With PBEsol (partly with r2SCAN force constants) + T-matrix and Boltzmann transport, we obtain for Ni at the In position in bixbyite indium oxide (Ia-3) (S6-symmetric In site, charge -1, 2 unpaired electrons, no free-carrier scattering, 1e20 defects/cm³) (remark: the same calculation in r2SCAN missed its lab check on dopants that give free carriers; leaves out scattering by the defect's spin or reorientation) a phonon thermal conductivity at 300 K with the defect's mass mismatch but unchanged force constants of 12.5 W/m-K.

Calculations on La on C's site in 4H-SiC (P63mc) (4H polytype, hexagonal (h) C site, charge +2, 1 unpaired electron, La relaxed off the site, no free-carrier scattering, 1e20 defects/cm³, averaged over directions) with PBEsol (partly with r2SCAN force constants) + T-matrix and Boltzmann transport (remark: the same calculation in r2SCAN missed its lab check on dopants that give free carriers; leaves out scattering by the defect's spin or reorientation; from a small supercell, whose images affect the defect strongly; sensitive to a small gap between the defect's levels) yield a phonon thermal conductivity at 300 K with the defect's mass mismatch but unchanged force constants of 140 W/m-K.

Calculations on Ag at the In position in indium gallium zinc oxide (R3m) (ordered model, neutral, 2 unpaired electrons, 1e20 defects/cm³, averaged over directions) with PBEsol (partly with r2SCAN force constants) + T-matrix and Boltzmann transport (remark: the same calculation in r2SCAN missed its lab check; leaves out scattering by the defect's spin or reorientation; the change in the bonds probably reaches beyond the atoms calculated; the real, disordered material conducts heat much less well) yield a 300 K lattice thermal conductivity with phonon MFPs boundary-limited to 20 nm of 5.27 W/m-K, a 300 K lattice thermal conductivity with phonon MFPs boundary-limited to 100 nm of 9.29 W/m-K and a 300 K lattice thermal conductivity with phonon MFPs boundary-limited to 1000 nm of 15.5 W/m-K.

With PBEsol (partly with r2SCAN force constants) + T-matrix and Boltzmann transport, we obtain for As at the O position in alpha-alumina (neutral, 1 unpaired electron, 1e20 defects/cm³, averaged over directions) (remark: the same calculation in r2SCAN missed its lab check; leaves out scattering by the defect's spin or reorientation) a phonon thermal conductivity at 300 K with the defect's mass mismatch but unchanged force constants of 30.5 W/m-K and a κ_lat at 300 K with the defect modeled as a pure force-constant perturbation of 25.8 W/m-K.

With PBEsol (partly with r2SCAN force constants) + T-matrix and Boltzmann transport, we obtain for W on Ga's site in wurtzite GaN (P63mc) (charge +1, 2 unpaired electrons, no free-carrier scattering, 1e20 defects/cm³, averaged over directions) (remark: the same calculation in r2SCAN missed its lab check on dopants that give free carriers; the defect's scattering is probably a little low; leaves out scattering by the defect's spin or reorientation; from a small supercell, whose images affect the defect strongly) a κ_lat at 300 K with the defect modeled as a pure force-constant perturbation of 138 W/m-K.

With HSE06 (partly with r2SCAN force constants) + T-matrix and Boltzmann transport, we obtain for P at the Te position in cubic zinc telluride (charge -1, no free-carrier scattering) (remark: the same calculation in r2SCAN missed its lab check on dopants that give free carriers; the defect's scattering is probably a little low) a lattice contribution to the thermal conductivity at 300 K with 1 × 10¹⁷ defects per cm³ of 17.9 W/m-K, a lattice thermal conductivity (LTC) with 1 × 10^18 defects/cm^3 at T = 300 K of 17.9 W/m-K, a phonon thermal conductivity at 300 K and a defect density of 1 × 10¹⁹ cm⁻³ of 17.4 W/m-K, a κ_latt(300 K) at a defect concentration of 1×10²⁰ cm⁻³ of 14.2 W/m-K and a κL at 300 K with 1 × 10²¹ defects/cm³ of 6.83 W/m-K.

With PBEsol (partly with r2SCAN force constants) + T-matrix and Boltzmann transport, we obtain for Mn at the Zn position in wurtzite zinc oxide (charge +1, 4 unpaired electrons, no free-carrier scattering, 1e20 defects/cm³) (remark: the same calculation in r2SCAN missed its lab check on dopants that give free carriers; the defect's scattering is probably a little low; leaves out scattering by the defect's spin or reorientation; from a small supercell, whose images affect the defect strongly; sensitive to a small gap between the defect's levels) a κL (⊥ c, 300 K) of 34.4 W/m-K and a lattice contribution to the thermal conductivity in the c direction at 300 K of 36.0 W/m-K.